Compound	Space group	Case	Method	Remark	Result
BiPb11	Pmm2	-	SCAN	doubtful	density of states within about 0.4 eV of the Fermi level 0.451 states/eV per atom
Zr2TiSnTe8	P2/m	+2% uniaxial strain along [100]	DFT (LDA)	-	density of states within about 0.4 eV of the Fermi level 0.445 states/eV per atom; energy relative to the unstrained cell 1.052 meV/atom; uniaxial stress, positive in tension 0.683 GPa
Nb3Hf3C5	Cm	-2% biaxial strain in the (100) plane	DFT-PBE	-	density of states within about 0.4 eV of the Fermi level 0.283 states/eV per atom; energy relative to the unstrained cell 14.98 meV/atom; mean in-plane stress, positive in tension -9.614 GPa
CrCoSn2	P2/m	-	DFT-r2SCAN	-	density of states within about 0.4 eV of the Fermi level 0.525 states/eV per atom; spin polarisation near the Fermi level -11.82 %; largest spin moment on one atom 3.128 μB
NiCoFeMn	Pmm2	+1.6% uniaxial strain along [100]	DFT-PBEsol	-	density of states within about 0.4 eV of the Fermi level 1.234 states/eV per atom; largest spin moment on one atom 2.400 μB; energy relative to the unstrained cell 2.190 meV/atom; uniaxial stress, positive in tension 4.235 GPa
V2SrC2	P4mm	spins ferromagnetic	RPBE	-	density of states within about 0.4 eV of the Fermi level 0.688 states/eV per atom; spin polarisation near the Fermi level -2.00 %; largest spin moment on one atom 0.202 μB
MoW2TaS8	Pmm2	-1% uniaxial strain along [100]	DFT (LDA)	-	density of states within about 0.4 eV of the Fermi level 0.272 states/eV per atom; energy relative to the unstrained cell 1.232 meV/atom; uniaxial stress, positive in tension -2.412 GPa
HfZr2N3	P-3m1	-0.5% uniaxial strain along [11-20]	DFT-PBE	-	density of states within about 0.4 eV of the Fermi level 0.272 states/eV per atom; energy relative to the unstrained cell 0.432 meV/atom; uniaxial stress, positive in tension -2.217 GPa